Task: estimate the PET-MAD-S 1.6 (machine-learned potential) result for SrPd2Pb2 (P4/nmm) (remark: without LO-TO splitting).
Answer: highest phonon wavenumber at q = 0 (without LO–TO splitting) 154 cm^-1